{"compound": "Si: the Si(001) surface with 1 As, 1 P, 1 Si and 2 H added, structure f8aaca", "method": "PBEsol", "energy change from the start [eV]": -0.08}
{"compound": "Ca2TeCl2", "space_group": "P-3m1", "method": "r²SCAN+rVV10", "average volume per atom [A^3/atom]": 27.7}
{"compound": "Ba3AsN", "space_group": "P6_3/mmc", "method": "r²SCAN+rVV10", "net magnetization [μB per atom]": 0.00}
{"compound": "MgLiF3", "space_group": "R3c", "method": "r²SCAN", "computed band gap E_g [eV]": 8.75}
{"compound": "SnCdCl6", "space_group": "R-3", "method": "r²SCAN+rVV10", "formation enthalpy [eV/atom]": -1.26}
{"compound": "BaSiN2", "space_group": "Cmce", "method": "r²SCAN+rVV10", "theoretical density [g/cm³]": 5.33, "energy relative to competing phases [meV/atom]": -134, "atomization energy per atom [eV/atom]": 5.61}
{"compound": "RuTi3Y4Si4", "space_group": "P-42m", "method": "r²SCAN", "average volume per atom [A^3/atom]": 19.9}
{"compound": "Al5CuS8 thiospinel", "method": "r²SCAN+rVV10", "average volume per atom [A^3/atom]": 17.5}